Simulation summary

When a Ga atom (bonded to 4 O; 2.83 Å from the defect) at interstitial H (charge -1; as H on metal; nearest metals Zn at 1.8 Å, In at 1.9 Å, In at 2.8 Å, Ga at 2.8 Å and In at 3.1 Å) in amorphous InGaZnO4 of low density (5.24 g/cm³) is calculated with HSE06 on r2SCAN geometries (remark: such values missed their lab check; a learned potential made the glass; usually not the lowest form at this charge), the ⁷¹Ga quadrupolar coupling constant C_Q is 16.9 MHz.